DFT results

We ran PET-OMat-S (machine-learned potential) on NaAsSe2 (R-3m) (remark: without LO-TO splitting) and found that its top zone-centre optical mode is 215 1/cm.

When Cd2HgS2Te (Imm2) (+1.5% biaxial strain in the (010) plane) is calculated with PET-OMat-S (machine-learned potential) (remark: without LO-TO splitting), the top zone-centre optical mode is 248 1/cm.

We ran PET-OMat-S (machine-learned potential) on NaLi2SbBr6 (R-3) (remark: without LO-TO splitting) and found that its top zone-centre optical mode is 254 1/cm.

We ran DFT (PBEsol) on Nb<sub>4</sub>ZnGaC<sub>2</sub> (P-6m2, #187) (remark: without LO-TO splitting) and found that its top zone-centre optical mode is 666 1/cm.